Calculated properties

1. In₂GaPAs₂ (space group P1): r²SCAN lattice constant a 5.889 Å, b lattice parameter 7.226 Å, c-axis length 8.319 Å
2. lautite (CuAsS) (space group Pnma), Sn substituting for As, 1 in 16: r²SCAN lattice constant a 11.36 Å, b lattice parameter 3.786 Å, c-axis length 5.425 Å, doped-site bond distance d_avg, averaged over the 4 nearest neighbours 2.585 Å, ΔV/V (per-atom volumes) 0.885 %
3. zinc-blende mercuric selenide, point defect Co_Hg, substituted fraction x = 1/27: r²SCAN lattice constant a 6.160 Å, doped-site bond distance d_avg, averaged over the 4 nearest neighbours 2.441 Å, ΔV/V (per-atom volumes) -1.215 %
4. HfCo₄Ga₃ (space group P4/mmm): r²SCAN lattice constant a 4.045 Å, c-axis length 6.051 Å
5. AgBS₂ (space group R3c), point defect As_S (4-fold site), substituted fraction x = 1/12: r²SCAN lattice constant a 15.65 Å, c-axis length 7.168 Å, average distance from the impurity site to its closest neighbour 2.000 Å, ΔV/V (per-atom volumes) -0.289 %
6. Cu₂HgSnSe₄ (space group Pmn2₁), point defect Pb_Sn, substituted fraction x = 1/4: PBEsol lattice constant a 8.223 Å, b lattice parameter 7.032 Å, c-axis length 6.725 Å, doped-site bond distance d_avg, averaged over the 4 nearest neighbours 2.709 Å, ΔV/V (per-atom volumes) 0.788 %
7. Sc3Ni4Ge4 (space group Immm): r²SCAN lattice constant a 3.890 Å, b lattice parameter 6.573 Å, c-axis length 12.84 Å
8. AgAl₃As₂Se₂ (space group P4̄m2), point defect I_Se, dopant: I, 25%: r²SCAN lattice constant a 4.039 Å, c-axis length 12.13 Å, doped-site bond distance d_avg, averaged over the 4 nearest neighbours 2.962 Å, ΔV/V (per-atom volumes) 4.004 %
9. pyrochlore Pb2Ta2O7 (space group Fd-3m): HSE06 lattice constant a 10.71 Å, mass per unit volume 9.596 g/cm³, mean nearest-neighbour distance 2.086 Å, avg. distance from Pb to its 2 NNs 2.320 Å
10. Hf3Si2 (space group P4/mbm), Lu substituting for Hf (4-fold site), 1 in 24: r²SCAN lattice constant a 7.021 Å, c-axis length 3.661 Å, doped-site bond distance d_avg, averaged over the 4 nearest neighbours 2.818 Å, ΔV/V (per-atom volumes) 0.606 %
11. Al₆BP₇ (space group R3m): r²SCAN lattice constant a 3.789 Å, c-axis length 65.39 Å
12. Fe₂TlS₂ (space group I4/mmm), point defect Ni_Fe, substituted fraction x = 1/10: r²SCAN lattice constant a 3.642 Å, c-axis length 13.17 Å, doped-site bond distance d_avg, averaged over the 4 nearest neighbours 2.243 Å, ΔV/V (per-atom volumes) 0.393 %
13. In5Ga3Te2Se6 (space group P3m1), Sb substituting for Te (next to 3 In), 1 in 6: r2SCAN+D3(BJ) lattice constant a 3.975 Å, c-axis length 33.86 Å, doped-site bond distance d_avg, averaged over the 3 nearest neighbours 2.803 Å, ΔV/V (per-atom volumes) -0.381 %
14. SrAu₂ZnGa (space group I4̄m2): r²SCAN lattice constant a 4.369 Å, c-axis length 11.29 Å
15. Hf₃Ti₂Se₈Te₂, point defect Sb_Se (site 1 of 8) in a sheet, substituted fraction x = 1/16: r²SCAN lattice constant a 3.727 Å, b lattice parameter 16.29 Å, thickness between the outermost atoms 3.700 Å, doped-site bond distance d_avg, averaged over the 3 nearest neighbours 2.791 Å, areal strain based on area per atom -0.174 %
16. La3Pt2In3 (space group P-62m), Gd substituting for La, 1 in 9: PBEsol lattice constant a 7.758 Å, c-axis length 3.869 Å, doped-site bond distance d_avg, averaged over the 10 nearest neighbours 3.178 Å, ΔV/V (per-atom volumes) -1.085 %
17. ScAg₈ (space group I4/mmm): r²SCAN lattice constant a 8.754 Å, c-axis length 4.159 Å
18. Ca2Pd2Bi (space group P4/mbm): r²SCAN lattice constant a 7.846 Å, c-axis length 3.738 Å, mass per unit volume 7.245 g/cm³, mean nearest-neighbour distance 2.905 Å, shortest interatomic distance d_min 2.796 Å
19. ScSbSe2Te (space group P1), Pb substituting for Sb (next to 6 Se), 1 in 6: rVV10 lattice constant a 4.047 Å, b lattice parameter 7.196 Å, c-axis length 10.05 Å, doped-site bond distance d_avg, averaged over the 6 nearest neighbours 3.037 Å, ΔV/V (per-atom volumes) -0.033 %
20. CsY₂F₇ (space group Cmmm), point defect O_F (site 2 of 3), substituted fraction x = 1/21: HSE06 lattice constant a 7.011 Å, b lattice parameter 11.60 Å, c-axis length 4.425 Å, doped-site bond distance d_avg, averaged over the 2 nearest neighbours 2.276 Å, ΔV/V (per-atom volumes) 0.570 %
21. LiAgPb₂Cl₆ (space group R3), point defect S_Cl (site 2 of 2), substituted fraction x = 1/18: HSE06 lattice constant a 7.078 Å, c-axis length 18.64 Å, doped-site bond distance d_avg, averaged over the 4 nearest neighbours 2.804 Å, ΔV/V (per-atom volumes) -0.239 %
22. Zr₂NiSi₂ (space group C2/m), point defect Sb_Si (4-fold site), substituted fraction x = 1/12: r²SCAN lattice constant a 9.870 Å, b lattice parameter 3.909 Å, c-axis length 9.564 Å, doped-site bond distance d_avg, averaged over the 4 nearest neighbours 2.540 Å, ΔV/V (per-atom volumes) 2.049 %
23. Sc2GaAl3N6 (space group P4mm), Y substituting for Sc (site 1 of 2), 1 in 8: r²SCAN lattice constant a 3.041 Å, c-axis length 12.72 Å, doped-site bond distance d_avg, averaged over the 6 nearest neighbours 2.243 Å, ΔV/V (per-atom volumes) 1.846 %
24. PtAgCuAl₃ (space group Pmm2), point defect Mn_Cu, substituted fraction x = 1/4: r²SCAN lattice constant a 4.133 Å, b lattice parameter 4.210 Å, c-axis length 5.978 Å, doped-site bond distance d_avg, averaged over the 8 nearest neighbours 2.631 Å, ΔV/V (per-atom volumes) 1.418 %
25. Na3AlF6 (space group P21/c), In substituting for Al, 1 in 4: r²SCAN lattice constant a 5.401 Å, b lattice parameter 5.660 Å, c-axis length 9.480 Å, doped-site bond distance d_avg, averaged over the 6 nearest neighbours 2.064 Å, ΔV/V (per-atom volumes) 3.968 %
26. thortveitite-type lutetium pyrosilicate, point defect Ta_Lu, substituted fraction x = 1/6: HSE06 lattice constant a 6.738 Å, b lattice parameter 8.886 Å, c-axis length 4.689 Å, doped-site bond distance d_avg, averaged over the 6 nearest neighbours 2.160 Å, ΔV/V (per-atom volumes) -1.122 %
27. MgY3Ni8 (space group Cm): r²SCAN lattice constant a 8.607 Å, b lattice parameter 4.969 Å, c-axis length 8.635 Å
28. Hf₆NO (space group R3̄), point defect P_N, substituted fraction x = 1/4: r²SCAN lattice constant a 5.596 Å, c-axis length 15.68 Å, doped-site bond distance d_avg, averaged over the 6 nearest neighbours 2.450 Å, ΔV/V (per-atom volumes) 2.720 %
29. Sn3PO4F3 (space group R3), As substituting for P, 1 in 4: r²SCAN lattice constant a 11.95 Å, c-axis length 4.676 Å, doped-site bond distance d_avg, averaged over the 4 nearest neighbours 1.691 Å, ΔV/V (per-atom volumes) 0.573 %
30. Co₇Pd (space group P6̄m2): r²SCAN lattice constant a 5.062 Å, c-axis length 4.070 Å
31. LaFAt₂ (space group R3m), point defect Te_At (site 1 of 2), substituted fraction x = 1/14: r2SCAN+D3(BJ) lattice constant a 4.299 Å, c-axis length 24.60 Å, doped-site bond distance d_avg, averaged over the 6 nearest neighbours 3.369 Å, ΔV/V (per-atom volumes) -0.641 %
32. ZrTiO4 (space group P2/c), Bi substituting for Zr, 1 in 4: r²SCAN lattice constant a 4.901 Å, b lattice parameter 5.400 Å, c-axis length 5.085 Å, doped-site bond distance d_avg, averaged over the 8 nearest neighbours 2.374 Å, ΔV/V (per-atom volumes) 4.885 %